Computed values

r2SCAN+rVV10 with HSE06 band edges run on vertical ZrSSe/HfS2 heterostructure of monolayers finished: conduction band step from HfS2 to ZrSSe = -0.077 eV
r2SCAN+rVV10 with HSE06 band edges run on MoSi2N4 on Mo0.75W0.25Te2 finished: conduction band step from Mo0.75W0.25Te2 to MoSi2N4 = 0.028 eV
r2SCAN+rVV10 with HSE06 band edges run on vertical MoxW1−xTe2 (x = 0.5)/MoS2 heterostructure of monolayers finished: conduction band step from MoS2 to Mo0.5W0.5Te2 = 0.470 eV
r2SCAN+rVV10 with HSE06 band edges run on vertical PtSeS/HfSe2 heterostructure of monolayers finished: conduction band step from HfSe2 to PtSeS = 0.168 eV
r2SCAN+rVV10 with HSE06 band edges run on MoSeTe on ZrSeS (remark: unreliable, as it has next to no gap) finished: conduction band step from ZrSeS to MoSeTe = 1.319 eV
r2SCAN+rVV10 with HSE06 band edges run on vertical MoxW1−xSe2 (x = 0.75)/WTeS heterostructure of monolayers finished: conduction band step from WTeS to Mo0.75W0.25Se2 = 0.614 eV
r2SCAN+rVV10 with HSE06 band edges run on vertical phosphorene/MgPSe3 heterostructure of monolayers finished: conduction band step from MgPSe3 to phosphorene = -0.274 eV
r2SCAN+rVV10 with HSE06 band edges run on vertical GaSe/GaS heterostructure of monolayers finished: conduction band step from GaS to GaSe = 0.182 eV
r2SCAN+rVV10 with HSE06 band edges run on vertical PtSTe/PtTeSe heterostructure of monolayers finished: conduction band step from PtTeSe to PtSTe = 0.528 eV
r2SCAN+rVV10 with HSE06 band edges run on vertical In2Se3-oct/HfNCl heterostructure of monolayers finished: conduction band step from HfNCl to In2Se3-oct = -1.292 eV
r2SCAN+rVV10 with HSE06 band edges run on vertical PtSe2/SnSb2Te4 heterostructure of monolayers finished: conduction band step from SnSb2Te4 to PtSe2 = 0.456 eV
r2SCAN+rVV10 with HSE06 band edges run on vertical MoxW1−xTe2 (x = 0.25)/WTeS heterostructure of monolayers finished: conduction band step from WTeS to Mo0.25W0.75Te2 = 0.692 eV
r2SCAN+rVV10 with HSE06 band edges run on vertical MoxW1−xTe2 (x = 0.5)/PtSTe heterostructure of monolayers finished: conduction band step from PtSTe to Mo0.5W0.5Te2 = 0.055 eV
r2SCAN+rVV10 with HSE06 band edges run on vertical MoS2/MgAl2S4 heterostructure of monolayers finished: conduction band step from MgAl2S4 to MoS2 = -1.220 eV
r2SCAN+rVV10 with HSE06 band edges run on vertical PtSe2/InSe heterostructure of monolayers finished: conduction band step from InSe to PtSe2 = -0.042 eV
r2SCAN+rVV10 with HSE06 band edges run on vertical HgI2/WSi2N4 heterostructure of monolayers finished: conduction band step from WSi2N4 to HgI2 = -0.953 eV